First-principles data

[optB88-vdW//rev-vdW-DF2] step in which adsorbed CHCHC(O)CCHC and adsorbed O react to give adsorbed CCHC(O)CCHC and adsorbed OH on Mo(110) (remark: not checked against measurements): reaction energy at infinite separation of the adsorbed species = 0.93 eV
[r²SCAN+rVV10//rev-vdW-DF2] the reaction OH* → H* + O* on Sc/Si-terminated ScSi(010) (axes c < a < b) (remark: not checked against measurements; the program warned about an electronic state): reaction energy at infinite separation of the adsorbed species = -0.09 eV